Calculated properties

CuAgAl2S4 (I-4) | LDA (remark: doubtful: it includes the strain energy of another functional's geometry) | energy of mixing from CuAlS2 and AgAlS2 in the I-42d structure: 9.458 meV/atom